First-principles data

Calculations on the elementary step MoO2I2* + B* → MoO2I* + BI* on Mo(110) with harmonic transition-state theory on r2SCAN+rVV10//rev-vdW-DF2 (remark: the same calculation in rev-vdW-DF2 missed its lab check on barriers; a bond is so stretched that an adsorbate may be little more than its pieces) yield a log10 of the reverse rate constant in s⁻¹ at 300 °C, per site at unit coverages of 9.3.
With r2SCAN+rVV10, we obtain for the reaction Al(hfac)3* → Al vacancy + Al(hfac)3(g) at a top Al atom (originally bonded to 3 O and 3 F) on F-terminated α-Al2O3(0001) (15.3 F/nm²) (1.37 nm² supercell) (remark: not checked against measurements) a desorption energy of the etching product of 1.23 eV.
With DFT (r2SCAN), we obtain for a Zn atom (bonded to 3 O; to 4 O without the defect; 1.62 Å from the defect) at an O vacancy (charge 0; the missing O was bonded to 1 Ga and 2 Zn; nearest metals Ga at 1.4 Å, Zn at 1.6 Å, Zn at 2.4 Å, Zn at 3.2 Å and In at 3.5 Å) in a-InGaZnO4 at a low density of 5.24 g/cm³ (remark: not checked against measurements; a learned potential made the glass; with the core hole its sign may differ) a Zn 1s binding energy shift in the initial-state approximation, relative to the Zn mean in the pristine film of 0.35 eV and an initial-state contribution to the Zn 1s binding energy shift, referenced to the same atom with no defect present of 0.79 eV.
Calculations on Co(CH3N(CH2)CH2CH2N(CH3)CH3)Cl2* → CoCl2* + CH3N(CH2)CH2CH2N(CH3)CH3* on the Al/Co-terminated CoAl(110) surface with harmonic transition-state theory on r2SCAN+rVV10//rev-vdW-DF2 (remark: the same calculation in rev-vdW-DF2 missed its lab check on barriers; the energy of spin polarization is rev-vdW-DF2's; the barrier may be too low, as DFT didn't follow the whole path; the slab's lower magnetic state isn't used) yield a log10(k_f/s⁻¹) at 200 °C of 3.0, a log10(k_f/s⁻¹) at 300 °C of 4.8, a log10(k_f/s⁻¹) at 400 °C of 6.1 and a log10 of the reverse rate constant in s⁻¹ at 300 °C, per site at unit coverages of 3.1.
With r2SCAN with half a core hole, we obtain for the O atom (of those within 4 Å) whose 1s level changes most at an O vacancy (charge 0) in amorphous mixed oxide of indium, gallium and zinc in the atomic proportions 1:1:2 (remark: such values missed their lab check; a learned potential made the glass; some sites may ionize in a larger cell; some sites aren't minima in HSE06; some sites include a lasting rearrangement of the glass) a center of gravity of the O K-edge absorption spectrum between 528 and 548 eV (broadened by 1 eV, calibrated against the measured peak of ZnO, highest of 16 sites) of 539.11 eV, a 1σ(E_centroid) for O K-edge XAS over 16 sites of 0.28 eV, an average defect-induced shift in the oxygen K-edge absorption onset over 16 sites, each referenced to the same atom without the defect of -0.14 eV, a shift in the O K-edge onset energy relative to the same atom in the defect-free structure, lowest value among 16 sites of -0.91 eV, a shift of the O K-edge absorption threshold with respect to the same atom in the absence of the defect, maximum across 16 sites of 0.67 eV and a 1σ scatter of the energy shift of the O K-edge XAS onset over 16 sites of 0.47 eV.
Calculations on butylphosphonic acid adsorbed on bare Pt(111) surface (surface cell area 1.07 nm²) with r2SCAN+rVV10 (remark: its electronic state is in doubt) yield a d_min(O_molecule–Pt_surface) of 2.14 Å, an adsorption-induced elongation of the molecule's longest-stretched O-H bond of 3 % and a Bader charge of the adsorbate of 0.09 e.
Calculations on tetragonal (P42/nmc) ZrO2 with Lu on 6.25% of the cation sites and compensating vacancies on 1.56% of the O sites (clamped to the polar phase's (111) plane at -2% biaxial strain, in its own lowest orientation, one quasi-random Zr30Lu2O63 cell) with HSE06 on r2SCAN+rVV10 geometries (remark: not checked against measurements) yield a calculated bandgap energy (counting any defect levels) of 5.60 eV.
With vdW-DF2, we obtain for MoCl5 adsorbed on Co(0001), with a full layer of H in fcc hollows (coverage 1.19 per nm², intact) (remark: not checked against measurements; partly dissociated, with a bond stretched by over 18%) an E_slab+ads − E_slab − E_ads,free of -0.29 eV.
With RPBE-D3//r2SCAN+rVV10, we obtain for N2H4 adsorbed on bare α-quartz SiO2(0001), closed by siloxane bridges (coverage 0.70 per nm², intact) (remark: not checked against measurements) an E_slab+ads − E_slab − E_ads,free of -0.26 eV.
Calculations on the reaction [C4H8O3P]H* + RuO4 → [C4H8O3P]ORuO2(OH)* at a full inhibitor layer of butylphosphonic acid (bound by BuPO3H2 → PC4H10O3* + ½ H2; 5.7 per nm²) on bare Ru(0001) (1.57 nm² cell) with rev-vdW-DF2//r2SCAN+rVV10 (remark: not checked against measurements; the reference layer relaxed to a lower form) yield an energy of the transition state with respect to the separated reactants of 0.41 eV and a final-state energy with products adsorbed, relative to reactants at infinite separation of -1.28 eV.
With r2SCAN+rVV10, we obtain for wurtzite ZnO with Be on 16.7% of the cation sites (stress-free, one quasi-random Zn40Be8O48 cell, single domain) (remark: not checked against measurements) a stiffness coefficient C11 of 232 GPa, a stiffness coefficient C12 of 133 GPa, a stiffness coefficient C13 of 117 GPa, a stiffness coefficient C33 of 246 GPa and a stiffness coefficient C44 of 46 GPa.
Calculations on the gas-phase reaction Os(PF3)4 → Os(PF3)3 + PF3 with a collision-limit estimate on CCSD(T)//PBE0-D3(BJ) (remark: not checked against measurements; a ground state's spin is unsure) yield a log₁₀ of the upper-bound high-pressure-limit rate coefficient in s⁻¹ at 200 °C of -3.9, a log₁₀ of the upper-bound high-pressure-limit rate coefficient in s⁻¹ at 300 °C of 0.2 and a log₁₀ of the upper-bound high-pressure-limit rate coefficient in s⁻¹ at 400 °C of 3.1.
With DFT (r2SCAN), we obtain for interstitial helium diffusion in Ge-I (path: the lowest for long-range travel, charge 0) (remark: this method missed its lab check) a minimum eigenvalue of ΔP_ij = P_ij(saddle) − ⟨P_ij(ground state)⟩, averaged over orientations, P being the elastic dipole tensor (positive for expansion) of -2.2 eV, an intermediate principal value of the saddle-point elastic dipole tensor relative to the orientation-averaged ground state (positive = expansive) of 2.9 eV and a max. principal value of the migration dipole tensor, transition state minus orientational average of the ground state (> 0 for expansion) of 2.9 eV.
Calculations on the reaction P-O + H2 → P-H + H-O of one molecule with one P-O bond in P-doped amorphous SiO2 (PSG) with eight Si atoms for every P atom (simulation cell Si32P4O74) (transition state for attack on a representative 1.59 Å P–O bond, attacked P coordinated by 4 O, leaving O by 2 P at 133° to that bond) with r2SCAN+rVV10 (remark: the glass is a bond-switching model; the highest of 2 saddles; the H passes by way of another atom; a higher saddle may lie on the way) yield an attacked-P Bader charge of 3.68 e, a Bader charge on the leaving O atom of -1.56 e, a net atomic charge of the molecule's attacking H from Bader analysis of -0.43 e and a transferred-H Bader charge of 0.47 e.
With r2SCAN-D4/SMD//B3LYP-D4, we obtain for the aqueous Si(OH)3-N(CH3)2 + HF2⁻ reaction (Si–N cleavage, SiCN cluster model) (associative attack at 1 molar etchant, with 3 more water molecules included explicitly) (remark: this method missed its lab check; ωB97M-V's Si-N barriers are far below those from measured etch rates) a Δ‡G at 25 °C (greatest increase from the reactants or any preceding local minimum) of 28.2 kJ/mol and a lg(k/s⁻¹) per bond from Eyring theory at 25 °C and c(etchant) = 1 mol/L of 7.9.
With ωB97M-V/C-PCM//B3LYP-D4, we obtain for Si–O scission by aqueous F⁻ in borosilicate glass modeled as the SiF3–OB(OH)2 cluster (associative attack at 1 molar etchant, with 3 more water molecules included explicitly) (remark: this method missed its lab check) a Gibbs free energy of the reactant complex relative to the separated reactants at 25 °C of 6.7 kJ/mol, a G(first intermediate, adduct) − G(separated reactants) at 25 °C of -45.4 kJ/mol, a relative free energy of TS2 at 25 °C (Si-O bond formation, separated reactants taken as zero) of -29.8 kJ/mol, a Gibbs free energy of the second intermediate (adduct) relative to the separated reactants at 25 °C of -38.4 kJ/mol, a Gibbs free energy of TS3 (3 H transfers) relative to the separated reactants at 25 °C of -2.4 kJ/mol and a ΔG(INT3, adduct) vs. separated reactants at 25 °C of -30.4 kJ/mol.
With rev-vdW-DF2, we obtain for CHNH2(ads) → CHNH(ads) + H(ads) on the Rh(111) surface (remark: not checked against measurements) a reaction energy with each species adsorbed separately of -0.09 eV.
Calculations on a 5-layer stack of BN in Ab Bc Ab Bc Cb stacking (bottom-up stacking notation, uppercase anions) with rev-vdW-DF2 with spin-orbit coupling (remark: not checked against measurements) yield a CBM energy at the M point referenced to the top-surface vacuum level of -1.725 eV, a fraction of the CBM probability density in layer 1 from the bottom of 0.00 %, a fraction of the CBM probability density in layer 2 from the bottom of 7 %, a fraction of the CBM probability density in layer 3 from the bottom of 20 %, a fraction of the CBM probability density in layer 4 from the bottom of 45 % and a fraction of the CBM probability density in layer 5 from the bottom of 28 %.
Calculations on the reaction Hf(MeCp)2Me(OMe) → Hf(MeCp)2(OMe)* + Me* (Hf(MeCp)2Me(OMe) = methoxo(methyl)bis(methylcyclopentadienyl)hafnium) at a full inhibitor layer of acetylacetone (enol) (bound by Hacac → C5H7O2* + ½ H2; 2.7 per nm²), less one molecule per cell, on bare W(110) surface (supercell area 1.48 nm², p_gas = 10 Pa) with transition-state theory on optB88-vdW//r2SCAN+rVV10 (remark: not checked against measurements; no saddle was found; the product can fall back, so it assumes a further step that takes 1 s; the products lie above the transition state; with estimated vibrations) yield a log10 of the site-normalized net reaction rate in s⁻¹ at 150 °C, with competing channels neglected of -13.6, a log10 of the site-normalized net reaction rate in s⁻¹ at 250 °C, with competing channels neglected of -13.8 and a log10 of the site-normalized net reaction rate in s⁻¹ at 350 °C, with competing channels neglected of -14.4.
With ωB97M-V//r2SCAN+rVV10, we obtain for the reaction O-H* + Ru(tmm)(CO)3 → O-Ru(CO)3(tmm·H)* (Ru(tmm)(CO)3 = tricarbonyl(trimethylenemethane)ruthenium) at a full inhibitor layer of butanal (bound by butanal + H* → C4H9O*; 3.0 per nm²), less one molecule per cell, on hydroxylated m-ZrO2(-111) with 4.5 × 10¹⁴ bridging OH/cm² (surface cell area 1.33 nm²) (remark: not checked against measurements; from a constrained structure, not a true saddle; the true top may be higher) an energy of the transition state with respect to the separated reactants of 0.29 eV, a surface reaction barrier starting from the adsorbed state of 1.36 eV and a change in transition-state energy on inhibition, inhibited minus uninhibited, most favourable site on each surface of -0.16 eV.
With LAK + Landauer transport, we obtain for an asymmetric Σ75 (3 -4 0)/(2 -11 10) coincidence site lattice boundary of 52.2° misorientation in CsCl-type RhAl with Rh substituted for Al (most favorable arrangement found at an antisite density of 3.01 nm⁻²) (remark: the same calculation in r2SCAN missed its lab check on pure metals' clean boundaries) a RA of 5.27 fΩ m², an electron reflection coefficient R (mean), (3 -4 0) side incidence of 68.2 %, an electron reflection coefficient R (mean), (2 -11 10) side incidence of 68.0 % and a Landauer conductance per unit area of 0.1291 ×10¹⁵ S/m².
With DFT (r2SCAN), we obtain for the La-Pd-Tl compound LaPdTl [P-62m, #189] (at the r2SCAN equilibrium geometry) a specific Sharvin conductance, (0001) plane of 0.484 ×10¹⁵ S/m², a specific Sharvin conductance, (10-10) plane of 0.312 ×10¹⁵ S/m², a specific Sharvin conductance, (11-20) plane of 0.306 ×10¹⁵ S/m² and a specific Sharvin conductance, (10-11) plane of 0.476 ×10¹⁵ S/m².
Calculations on the reaction Si2H5* + H* → SiH2* + SiH4(g) (elimination from an adsorbed fragment; the group's SiH3 leaves with the other site's H) at two neighbouring atoms of a step's edge (Si-Si2H5 and Si-H) on otherwise H-terminated Si(001)-(2×1) with nonrebonded SB steps (4.73 nm² supercell) with RPBE//r2SCAN+rVV10 (remark: not checked against measurements) yield a reaction energy to the separated products of 0.70 eV and an energy of reaction to the adsorbed products (desorption not included) of 2.31 eV.
With RPBE, we obtain for interstitial B at the coincidence interface of C54 TiSi2(001) with Ta-terminated WC-type TaN(0001) (1 solute per 1.38 nm², 7:19 surface-cell coincidence, twist 4.2°, TaN strain -1.2% and -1.8%, axes set so that a < b < c) (remark: the same calculation in r2SCAN missed its lab check; an idealized interface, with no sites tried inside the TaN; the conductor would break within itself first) an effect of solute on work of separation, per solute atom, Rice-Wang (positive = cohesion-enhancing, negative = embrittling), TaN-side fracture surface carrying the solute of 0.57 eV.
Calculations on an O atom (bonded to 1 Ga and 2 Zn; 3.26 Å from the defect) at an O vacancy (charge +2; the missing O was bonded to 1 In, 1 Ga and 1 Zn; nearest metals Zn at 2.3 Å, Ga at 2.7 Å, In at 3.0 Å, In at 3.1 Å and Ga at 3.4 Å) in amorphous In-Ga-Zn oxide (In:Ga:Zn = 2:1:2) with DFT (r2SCAN) (remark: such values missed their lab check; a learned potential made the glass) yield a ¹⁷O quadrupole coupling constant (C_Q) of 4.02 MHz and a η (EFG) of 0.35.
With ωB97M-V//ωB97X-D3(BJ), we obtain for the gas-phase dissociative electron attachment e⁻ + GaMe2(OtBu) → GaMe(OtBu) + CH3⁻ (remark: not checked against measurements) a thermodynamic threshold (T = 0 K) of 3.11 eV.
Calculations on the ligand transfer F* + GeCl4 → Cl* + GeFCl3, which hands Cl to a top Zr atom (originally bonded to 6 F) on β-ZrF4 (100) facet (1.54 nm² supercell) with transition-state theory on r2SCAN+rVV10 (remark: this method missed its lab check on barriers; the products lie above the transition state) yield a log10 of the rate per vacant site in s⁻¹ for barrier crossing from the gas phase, 1 Torr and 150 °C of -1.8, a log10 of the rate per vacant site in s⁻¹ for barrier crossing from the gas phase, 1 Torr and 250 °C of -1.4, a log10 of the rate per vacant site in s⁻¹ for barrier crossing from the gas phase, 1 Torr and 350 °C of -1.2, a lg(k/s⁻¹) at 150 °C, reactant already adsorbed of 3.6, a lg(k/s⁻¹) at 250 °C, reactant already adsorbed of 5.1 and a lg(k/s⁻¹) at 350 °C, reactant already adsorbed of 6.2.
With DFT-PBEsol, we obtain for t-phase HfO2 (P42/nmc) with 12.5% Gd (cation-site basis) and 3.12% compensating O vacancies (O-site basis) (in-plane lattice fixed to the polar phase's (111) plane at -2% biaxial strain, most stable orientation of this phase, one Hf28Gd4O62 special quasirandom structure) (remark: not checked against measurements; the tetragonal cell is distorted, and is tetragonal only on average) a minimum pseudocubic lattice parameter of 5.097 Å, an intermediate edge length of the pseudocubic cell of 5.101 Å and a largest pseudocubic lattice parameter of 5.105 Å.
With PBEsol on r2SCAN geometries, we obtain for a single Cd atom inserted into an organosilicate glass network (SiCOH) with a 2:3 ratio of methyl groups to Si atoms (most stable site in each amorphous cell, cell-averaged) (remark: not checked against measurements; the glass is a bond-switching model) a (1+/2+) thermodynamic transition level above the valence band edge of 1.52 eV and a (0/1+) thermodynamic transition level above the valence band edge of 1.69 eV.
Calculations on Ca/Ta co-substituted wurtzite AlN with cation-site fractions of 4.17% Ca and 2.08% Ta (zero stress, one Al45Ca2TaN48 SQS supercell, best unconstrained minimum-energy path found for switching 48 f.u.) with HSE06 on r2SCAN+rVV10 geometries (remark: not checked against measurements) yield a ferroelectric switching energy barrier of 82.1 meV per formula unit.
Calculations on the TiBr4* + SiCl3* → TiBr3* + SiBrCl3* step on the (111) surface of C54-phase TiSi2 with Si termination with RPBE//rev-vdW-DF2 (remark: close to its periodic image, so may depend on the cell's size; further bonds break past the saddle) yield an activation barrier with respect to the separately adsorbed reactants of 1.78 eV.
With harmonic transition-state theory on rev-vdW-DF2, we obtain for *CH3CH(CH3)NCHCNCH(CH3)CH3 → *CH3CH(CH3)NCCHNC(CH3)CH3 + *H on the Co/Si-terminated CoSi(100) facet (remark: this method missed its lab check on barriers) a log10(k_f/s⁻¹) at 200 °C of 4.4, a log10(k_f/s⁻¹) at 300 °C of 5.8, a log10(k_f/s⁻¹) at 400 °C of 6.8 and a log10 of the reverse rate constant in s⁻¹ at 300 °C, per site at unit coverages of 9.5.